DFT results

Task: estimate the r2SCAN+D4 result for Ga4Te2SeS (Cm) (remark: doubtful: it includes the strain energy of another functional's geometry).
Answer: ΔE$_f$ -0.53 eV atom⁻¹